compound & space group & functional & enthalpy of formation [eV per atom] & observed \\
\hline
Cu4ZrTe4 & P-43m & r2SCAN meta-GGA & -0.38 & - \\
TiNb2C3 & P-3m1 & r2SCAN meta-GGA & -0.77 & - \\
HfPtGe & Pnma & r2SCAN meta-GGA & -0.96 & - \\
Ba2LaAgF8 & I4/mmm & r2SCAN meta-GGA & -3.76 & - \\
Hf6PtSb2 & P-62m & r2SCAN meta-GGA & -0.69 & - \\
Li3MgGe & Cmcm & r²SCAN+rVV10 & -0.31 & - \\
K3AuGe4 & Pmmn & r2SCAN meta-GGA & -0.32 & - \\
CsCd2Br5 & P21/m & r²SCAN+rVV10 & -1.25 & - \\
HfGeTe4 & Cmc21 & r²SCAN+rVV10 & -0.53 & - \\
MAX-phase Ti2GaN & - & r2SCAN meta-GGA & -1.33 & - \\
LaCoNiAs2 & P4/nmm & r2SCAN meta-GGA & -0.83 & - \\
AlCrCl6 & C2 & r²SCAN+U+rVV10 & -1.60 & - \\
Cu3PSe2S2 & Pmn21 & r2SCAN meta-GGA & -0.27 & - \\
chalcopyrite In0.5Ga0.5P & - & r²SCAN+rVV10 & -0.42 & - \\
beta-GaSe & P63/mmc & r²SCAN+rVV10 & -0.68 & GaSe (phase not stated): formation enthalpy = -158.99 kJ/mol (298 K) \\
orthorhombic lanthanum dititanate & Cmc21 & r²SCAN+rVV10 & -3.69 & - \\